Computed values

* SrSiN2 (space group P21/c): r²SCAN D_calc 4.33 g/cm^3, energy relative to competing phases -90 meV per atom, atomisation energy per atom 5.40 eV per atom
* Ti3Os5Ge2 (space group R-3m): r²SCAN D_calc 14.51 g/cm^3, energy relative to competing phases 1 meV per atom, atomisation energy per atom 6.76 eV per atom
* monoclinic LaNiGa (space group P21/c): r²SCAN D_calc 7.13 g/cm^3, energy relative to competing phases -46 meV per atom, atomisation energy per atom 4.42 eV per atom, DOS at the Fermi level 0.46 per eV per atom
* trigonal Mg6Zr2C (space group P-3m1): r²SCAN D_calc 2.95 g/cm^3, energy relative to competing phases -3 meV per atom, atomisation energy per atom 3.50 eV per atom, DOS at the Fermi level 0.41 per eV per atom
* monoclinic RbCuZnTe2 (space group Cm), no spin: r²SCAN D_calc 5.47 g/cm^3, atomisation energy per atom 2.78 eV per atom
* monoclinic La2WMoSb2O12 (space group P21): r²SCAN D_calc 6.05 g/cm^3, energy relative to competing phases 61 meV per atom, atomisation energy per atom 5.84 eV per atom
* rhombohedral CsNi2SiO3(AsO4) (space group R-3): r²SCAN+U+rVV10 D_calc 5.02 g/cm^3, energy relative to competing phases 73 meV per atom
* cubic Ti8Pt8Si7As (space group F-43m): GGA-PBEsol D_calc 9.17 g/cm^3, energy relative to competing phases 113 meV per atom, DOS at the Fermi level 0.35 per eV per atom
* monoclinic CuGa2Si4O12 (space group C2): r²SCAN+U+rVV10 D_calc 3.81 g/cm^3, energy relative to competing phases 38 meV per atom
* L21 Fe2NbAl: r²SCAN D_calc 7.60 g/cm^3, energy relative to competing phases 21 meV per atom, atomisation energy per atom 5.05 eV per atom
* orthorhombic KB9As2P8 (space group C222): r²SCAN D_calc 3.33 g/cm^3, energy relative to competing phases 42 meV per atom, atomisation energy per atom 4.89 eV per atom
* triclinic Ba5BeTa24O66 (space group P1): r²SCAN D_calc 7.91 g/cm^3, energy relative to competing phases 27 meV per atom, atomisation energy per atom 7.24 eV per atom
* galena (PbS): r²SCAN+rVV10 D_calc 7.58 g/cm^3, atomisation energy per atom 3.76 eV per atom; vs measured: density = 7.6 g/cm³ (galena), cohesive energy = 135.9 kcal/mol (NaCl type)
* trigonal Ni7Si2 (space group P-31m): r²SCAN D_calc 8.27 g/cm^3, energy relative to competing phases 15 meV per atom, atomisation energy per atom 5.03 eV per atom, DOS at the Fermi level 0.63 per eV per atom
* orthorhombic Yb3SiO (space group Pnma): r²SCAN+rVV10 D_calc 9.49 g/cm^3, energy relative to competing phases -15 meV per atom, atomisation energy per atom 4.57 eV per atom, DOS at the Fermi level 0.38 per eV per atom
* rhombohedral Zr8W16O63Te (space group R3): r²SCAN D_calc 5.10 g/cm^3, energy relative to competing phases 73 meV per atom, atomisation energy per atom 6.63 eV per atom
* tetragonal YCo2Si2 (space group I4/mmm): r²SCAN D_calc 6.05 g/cm^3, energy relative to competing phases -96 meV per atom, atomisation energy per atom 5.34 eV per atom, DOS at the Fermi level 0.42 per eV per atom
* monoclinic KBiTiO4 (space group P21/c): r²SCAN+rVV10 D_calc 6.00 g/cm^3, energy relative to competing phases -2 meV per atom, atomisation energy per atom 5.21 eV per atom
* monoclinic Mg5Co2Ti7N14 (space group C2/m): r²SCAN D_calc 4.74 g/cm^3, energy relative to competing phases 37 meV per atom, atomisation energy per atom 5.57 eV per atom
* tetragonal Ta2W2C3 (space group I4/mmm): r²SCAN D_calc 15.41 g/cm^3, energy relative to competing phases 108 meV per atom, atomisation energy per atom 8.15 eV per atom, DOS at the Fermi level 0.32 per eV per atom
* Zr2Si (space group I4/mcm): r²SCAN+rVV10 D_calc 6.05 g/cm^3, energy relative to competing phases -48 meV per atom, atomisation energy per atom 6.44 eV per atom, DOS at the Fermi level 0.43 per eV per atom; vs measured: density = 6.04 g/cm³ (Al2Cu type)
* orthorhombic Mg23ZnSb4As4N8 (space group Pmm2): r²SCAN D_calc 4.06 g/cm^3, energy relative to competing phases 22 meV per atom, atomisation energy per atom 3.30 eV per atom
* tetragonal Y5Pd2Cu2 (space group I4/mmm): r²SCAN D_calc 6.45 g/cm^3, energy relative to competing phases 49 meV per atom, atomisation energy per atom 4.55 eV per atom, DOS at the Fermi level 0.61 per eV per atom
* orthorhombic Fe2Mo3O12: r²SCAN D_calc 3.51 g/cm^3, energy relative to competing phases -4 meV per atom, atomisation energy per atom 5.51 eV per atom